Simulation summary

[GGA-PBEsol] GeMgO4Zn (Imma, #74): formation energy per atom = -2.0 eV/atom
[PET-MAD-S 1.6 (machine-learned potential)] CTaZr (C2/m, #12): formation energy per atom = -0.7 eV/atom
[GGA-PBEsol] Ba6NNa2P (P-3m1, #164): formation energy per atom = -0.4 eV/atom
[LDA] Cd2HgZn3Te6 (P31m): formation energy per atom = -0.2 eV/atom
[r2SCAN+rVV10] SbScSe2Te (Cm, #8), nanosheet, 1-layer: formation energy per atom = -0.9 eV/atom
[r²SCAN] CuIr2Si3Sr2 (Amm2, #38): formation energy per atom = -0.7 eV/atom
[PET-OMat-S (machine-learned potential)] As2Ba8N4PSbZn4 (Cm, #8): formation energy per atom = -0.7 eV/atom
[rev-vdW-DF2] GeNi3Si2 (P21/m, #11) (remark: doubtful: it includes the strain energy of another functional's geometry): formation energy per atom = -0.4 eV/atom
[r2SCAN+D3(BJ)] BaO3Pd (P63mc, #186): formation energy per atom = -1.7 eV/atom
[GGA-PBEsol] AsGa3InPSb2 (I212121, #24): formation energy per atom = -0.2 eV/atom
[PET-MAD-S 1.6 (machine-learned potential)] Mo3InS3 (P63/m): formation energy per atom = -0.7 eV/atom
[r2SCAN+rVV10] As2NaPb2Rb (P3m1, #156) (remark: doubtful: it includes the strain energy of another functional's geometry): formation energy per atom = -0.4 eV/atom
[HSE] CaLa2Zn (P4mm, #99) (remark: doubtful: it includes the strain energy of another functional's geometry): formation energy per atom = -0.1 eV/atom
[r²SCAN] Ga2IrSc (Cmcm, #63): formation energy per atom = -0.8 eV/atom
[r²SCAN] Ca6Mg2N (Fm-3m, #225): formation energy per atom = -0.4 eV/atom
[GGA-PBEsol] Ba2Co3O5 (Immm, #71): formation energy per atom = -1.6 eV/atom